DD-PBE0 on HSE06 geometries predicts that a C–vacancy defect pair (CO–VO) in hafnium oxide (HfO2) in Pca2_1, #29 (charge -1, spin 1/2, on the O site with 3 Hf at a mean 2.10 Å and the O site with 4 Hf at a mean 2.18 Å, about C1 symmetry, nucleus: Hf with 5 O at 2.09 to 2.22 Å and 1 C at 2.10 Å, 3.91 Å from the atom with the most spin) (remark: this charge is never the stable one; the electron may be partly the host's own) has a net spin on the atom (in its Voronoi cell) of 0.136 electrons.
HSE06 predicts that an Au–O defect pair (Au_{Si}–O_{i}) in diamond cubic silicon (charge 0, spin 1/2, about Cs symmetry, nucleus: Si with 3 Si at 2.33 to 2.40 Å and 1 Au at 2.37 Å, 4.11 Å from the atom with the most spin) has a net spin on the atom (in its Voronoi cell) of 0.014 electrons, a net s spin on the atom (in its PAW sphere) of -0.002 electrons, a net p spin on the atom (in its PAW sphere) of -0.001 electrons and a net d spin on the atom (in its PAW sphere) of 0.004 electrons.
HSE06 gives a B–F defect pair (BC–FC) in 4H-silicon carbide (4H polytype, charge +1, spin 1/2, on the quasi-cubic site of C and the quasi-cubic site of C, about C1 symmetry, nucleus: Si with 3 C at 1.89 to 1.90 Å and 1 B at 1.96 Å, 6.32 Å from the atom with the most spin) (remark: this charge is never the stable one) a net spin on the atom (in its Voronoi cell) of 0.012 electrons, a net s spin on the atom (in its PAW sphere) of 0.003 electrons, a net p spin on the atom (in its PAW sphere) of 0.004 electrons and a net d spin on the atom (in its PAW sphere) of 0.001 electrons.
DD-PBE0 on HSE06 geometries gives a vacancy–vacancy defect pair (VO–VSi) in low quartz (silica) (charge +1, spin 1/2, about C1 symmetry, nucleus: Si with 4 O at 1.57 to 1.90 Å, 1.9 Å from the atom with the most spin) (remark: this charge is never the stable one) a net spin on the atom (in its Voronoi cell) of -0.004 electrons.
DD-PBE0 on HSE06 geometries gives a Mg–vacancy defect pair (MgSi–VN) in β-silicon nitride in P6_3/m, #176 (charge 0, spin 1/2, on the N site with 3 Si at a mean 1.73 Å, about Cs symmetry, nucleus: Si with 3 N at 1.69 Å, with the most spin) (remark: this charge is never the stable one) a net spin on the atom (in its Voronoi cell) of 0.263 electrons.